compound; symmetry; theory; net magnetic moment [μB per atom]
Na5B3O6(C2O4); P-1; r2SCAN; 0.00